DFT results

compound & case & method & remark & oxygen-17 quadrupolar coupling C_Q [MHz] \\
\hline
InGaZnO$_4$ (amorphous, low density, 5.24 g/cm³) & O atom (bonded to 2 In, 1 Ga and 1 Zn at 1.86 to 2.53 Å), defect-free, quenched sample 3 & r2SCAN with semicore states & such values missed their lab check; a learned potential made the glass & -3.69 \\